Calculated properties

| compound | symmetry | case | theory | result |
|---|---|---|---|---|
| zinc hydride | P4<sub>2</sub>/mnm | temperature: 300, bands: hse06, carriers: electrons, doping: 19 | AMSET (r2SCAN's bands fitted to HSE06's, with spin-orbit coupling) | share of polar phonons in the pure crystal's scattering of electrons at 300 K 54 %; rate at which polar phonons scatter electrons in the pure crystal at 300 K 4.0 per ps; Seebeck coefficient with 10¹⁹ electrons per cm³ at 300 K by AMSET -191 μV/K |
| β-Ga2O3 | C2/m | - | AMSET (r2SCAN's bands fitted to HSE06's, with spin-orbit coupling) | share of polar phonons in the pure crystal's scattering of electrons at 300 K 97 %; ratio of the best axis's peak power factor with electrons at 300 K by AMSET to the worst axis's at that doping 1.0; peak power factor with electrons at 300 K by AMSET along the best axis 3.5 μW/(cm K²); conductivity with 10¹⁹ electrons per cm³ at 300 K by AMSET 233 S/cm; mobility with 10¹⁹ electrons per cm³ at 300 K by AMSET 146 cm²/(V s) |